First-principles data

LDA predicts that sc arsenic has a bulk modulus of 89 GPa. Measurements on As (R-3m) find a bulk modulus of 63.1 GPa (298 K).
Stillinger-Weber (force field) gives Zn8S5Se3 (space group P3m1) a shear modulus (Hill average) of 31.66 GPa, a Young's modulus (Hill average) of 84.48 GPa, an elastic constant C11 of 123.5 GPa, an elastic constant C12 of 63.56 GPa, an elastic constant C13 of 61.99 GPa and an elastic constant C33 of 143.1 GPa.
rSCAN predicts that rock-salt HfC (space group Fm-3m) has a density of states within about 0.2 eV of the Fermi level of 0.118 states/eV per atom.
LDA predicts that PdNiGe (space group P63/mmc) has a formation energy of -0.22 eV/atom.
PET-MAD-S 1.6 (machine-learned potential) predicts that ordered AlSb$_{0.75}$As$_{0.25}$ (space group P$\bar{4}$3m, No. 215) has a lowest optical phonon at the zone centre (negative if imaginary) of 64.72 cm⁻¹.
CHGNet 0.3.0 (machine-learned potential) gives Ca1 Cd1 Ni4 O8 (space group F$\bar{4}$3m, No. 216) a lowest optical phonon at the zone centre (negative if imaginary) of -122.8 cm⁻¹.
PBE gives a 2D slab of ordered CdSn$_{0.5}$Ge$_{0.5}$S$_2$ (using the Pb$_2$SnGeS$_4$ cell parameters) (remark: doubtful) a work function of 4.36 eV.
LDA predicts that wurtzite LiF (space group P63mc) has a density of 2.335 g/cm³, a mean distance to the nearest neighbour of 1.817 Å, a lattice constant a of 3.029 Å, a lattice constant c of 4.644 Å and a shortest distance from Li to another atom of 1.817 Å. Measurements on LiF (Fm-3m) find a density of 2.638 g/cm³ (single crystal, 298 K).
LDA predicts that C1 Hf1 N6 Zr6 (space group Cm, No. 8) (under biaxial strain of -1.5% in the (100) plane) has a volume of 11.4 Å³/atom.
PBE gives Al1 As1 S4 (space group Cmmm, No. 65) a volume of 19.9 Å³/atom.
rev-vdW-DF2 predicts that AgPb4O4Cl (space group P4/n) (-2.25% biaxial strain in the (001) plane, other dimensions held) has a calculated smallest direct gap of 2.446 eV.
MACE-MPA-0 (machine-learned potential) gives ordered ScIn$_{0.5}$Ga$_{0.5}$O$_3$ (space group R3, No. 146) a volume of 11.8 Å³/atom.
PBE predicts that hcp nickel (space group P6$_3$/mmc, No. 194) has a lattice constant a of 2.483 Å, a lattice constant c of 4.088 Å, a density of 8.931 g/cm³ and a mean distance to the nearest neighbour of 2.483 Å. In the lab, it shows a = 2.5, c = 4.09 Å (α, hcp). In the lab, Ni (Fm-3m) shows a density of 8.8 g/cm³.
PBE gives ordered NaCl$_{0.5}$I$_{0.5}$ (space group R$\bar{3}$m, No. 166) a volume of 28.8 Å³/atom.
LDA predicts that cubic strontium titanium oxide (biaxially strained by +1.6% in the (001) plane, cell otherwise fixed) has a mean distance to the nearest neighbour of 2.108 Å, a shortest distance from Sr to its first shell of neighbours of 2.753 Å and a longest distance from Sr to its first shell of neighbours of 2.774 Å.
PBEsol gives hexagonal molybdenum monophosphide a density of states within about 0.2 eV of the Fermi level of 0.384 states/eV per atom and a mean Fermi velocity of 6.297 10⁵ m/s.